Computed values

Q: What does r2SCAN give for Ge_As in BaNi2As2O8 in R-3, No. 148 (substitution level 1/8)?
A: The net spin moment of the cell is 15 μB and the largest spin moment on one atom is 1.676 μB.

Task: estimate the LDA result for the (110) facet of HgS in P4_2/mnm, No. 136 (12.7 Å thick film).
Answer: calculated band gap 0.4 eV
As measured, bulk HgS (P3121) has a band gap of 2.1 eV (red form).

Q: What does HSE06 give for the (100) facet of Y2HfGa2 in P4/mbm, No. 127 (10.9 Å thick film)?
A: The work function is 3.1 eV.

Q: What does r2SCAN give for Se_S (next to 5 Cd and 1 Sn) in Cd3SnS4 in P4/mmm, No. 123 (substitution level 1/16)?
A: The lattice constant a is 3.939 Å, the lattice constant c is 11.06 Å, the mean distance from the doped site to its 6 nearest neighbours is 2.826 Å and the change in volume per atom is 0.815 %.

Q: What does r2SCAN give for Sc4Co3Ga in P4/mmm, No. 123?
A: The density of states within about 0.4 eV of the Fermi level is 0.435 states/eV per atom, the spin polarisation near the Fermi level is 9.31 % and the largest spin moment on one atom is 1.285 μB.

Q: What does PBEsol give for Pd2Cu2Sn in C2/m, No. 12?
A: The density of states within about 0.2 eV of the Fermi level is 0.387 states/eV per atom, the shear modulus (Hill average) is 32.37 GPa, the Young's modulus (Hill average) is 90.93 GPa, the Poisson's ratio (Hill average) is 0.404, the longitudinal speed of sound in a polycrystal is 4.377 km/s and the transverse speed of sound in a polycrystal is 1.754 km/s.

Task: estimate the vdW-DF result for Cd_Mg in MgRhGa in P31m, No. 157 (substitution level 1/9) (remark: doubtful: it includes the strain energy of another functional's geometry).
Answer: substitution energy 0.6 eV

Q: What does LDA give for I_S (site 3 of 8) in NbSn3S8 in P3m1, No. 156 (substitution level 1/24)?
A: The density of states within about 0.4 eV of the Fermi level is 0.298 states/eV per atom.

Q: What does optB86b-vdW give for LaYCo2 in Amm2 (remark: doubtful: it includes the strain energy of another functional's geometry)?
A: The formation energy is -0.1 eV/atom.

Q: What does PBEsol give for BaPtNiAl5 in Imm2?
A: The bulk modulus is 79 GPa.

Task: estimate the AM05 result for LaAuZn2In in I-4m2, No. 119.
Answer: calculated band gap 0.0 eV

Q: What does MACE-MPA-0 (machine-learned potential) give for neutral In_i in Y4InSnC2 in P-6m2, No. 187 (pure-element reservoirs, 32-atom supercell)?
A: The formation energy is 0.0 eV.

Q: What does MS0 give for a thin film exposing the (110) face of InGaAs2 (approx. thickness 8 Å, P instead of the outermost As)?
A: The ionization energy is 5.3 eV.

Q: What does PBEsol give for a neutral Ni-on-Co antisite in CoNi2Cu5 in Pm (32-atom cell)?
A: The density of states within about 0.4 eV of the Fermi level is 0.840 states/eV per atom, the spin polarisation near the Fermi level is -41.56 %, the net spin moment of the cell is 7.76 μB and the largest spin moment on one atom is 1.665 μB.

Q: What does HLE17 give for the (100) facet of Ga2BN3 in Imm2, No. 44 (8.8 Å thick film)?
A: The ionization energy is 6.6 eV.

Task: estimate the r²SCAN-L result for Ag3Al5 in P1.
Answer: density of states within about 0.4 eV of the Fermi level 0.286 states/eV per atom

Q: What does rSCAN give for Mg_Ca in K2NiF4-type Ca2SiO4 in I4/mmm, No. 139 (substitution level 1/10) (remark: doubtful: it includes the strain energy of another functional's geometry)?
A: The substitution energy is 2.0 eV.

Q: What does r2SCAN give for Ca3Gd4O9 in R3, No. 146?
A: The largest spin moment on one atom is 6.907 μB.

Task: estimate the SevenNet-l3i5 (machine-learned potential) result for Ta6FeAlGa in P-6, No. 174 (remark: doubtful: the cell and its end members may not have kept one structure).
Answer: energy of mixing from Ta6FeAl2 and Ta6FeGa2 in the P-62m structure 0.317 meV/atom

Q: What does r2SCAN give for the (100) facet of CaScSb in I4/mmm, No. 139 (4.5 Å thick film)?
A: The surface energy is 0.9 J/m2.

Q: What does r2SCAN give for the (100) facet of BaRu2O6 in Pbam, No. 55 (9.0 Å thick film)?
A: The mean distance to the nearest neighbour is 1.965 Å, the distance between the film's outermost nuclei is 8.062 Å and the shortest distance between two atoms is 1.812 Å.

Task: estimate the HISS result for the (110) facet of WRu2Zn in P4/mmm, No. 123 (6.5 Å thick film).
Answer: density of states within about 0.2 eV of the Fermi level 0.631 states/eV per atom

Task: estimate the HSE06 result for neutral V_Cs (site 3 of 3) in Cs3RbS2 in P-4m2, No. 115 (pure-element reservoirs, 24-atom supercell) (remark: doubtful: it includes the strain energy of another functional's geometry).
Answer: formation energy 2.9 eV

Q: What does PBEsol+SOC give for the (11-20) facet of CoAuIn in P3m1, No. 156 (4.4 Å thick film)?
A: The calculated band gap is 0.0 eV.

Q: What does BLYP give for the (100) surface of WMoC in Pca21 (12.1 Å film)?
A: The density of states within about 0.2 eV of the Fermi level is 0.601 states/eV per atom.

Task: estimate the DD-r²SCANH result for S_Br in NbOCl2Br in C2, No. 5 (substitution level 1/6).
Answer: calculated gap between filled and empty levels 2.851 eV, net spin moment of the cell 1 μB and largest spin moment on one atom 0.676 μB

Q: What does GAM give for Ge_Si in Ti6GaSi in P-6m2, No. 187 (substitution level 1/6)?
A: The substitution energy is 0.7 eV.

Task: estimate the r2SCAN result for the (110) facet of Heusler Ni2CuSb (10.4 Å thick film).
Answer: mean distance to the nearest neighbour 2.487 Å, distance between the film's outermost nuclei 8.931 Å and shortest distance between two atoms 2.437 Å

Task: estimate the PBEsol result for Ca2Ru3O8 in C2/m (remark: doubtful).
Answer: volume 12 Å³/atom

Q: What does r2SCAN give for the (100) facet of Y2Se2Te in Immm, No. 71 (8.4 Å thick film)?
A: The calculated band gap is 1.5 eV.

Task: estimate the r2SCAN result for TiNb2Co4Ge4 in Imm2, No. 44.
Answer: density of states within about 0.4 eV of the Fermi level 0.631 states/eV per atom and energy of mixing from Ti3Co4Ge4 and Nb3Co4Ge4 in the Immm structure -7.629 meV/atom

Q: What does PBEsol give for neutral V_Ga (next to 1 N) in Ga3NP2 in Imm2, No. 44 (30-atom supercell) (remark: doubtful: the moment doesn't fit the electron count, so bands are partly filled on this k-mesh)?
A: The calculated gap between filled and empty levels is 0.000 eV.